Computed values

- monoclinic Fe₂GaSc₈ [C2/m]: r2SCAN meta-GGA largest spin moment within a sphere 1.88 μB
- hexagonal Pd₂SiY₆ [P6̄2m]: r2SCAN meta-GGA largest spin moment within a sphere 0.21 μB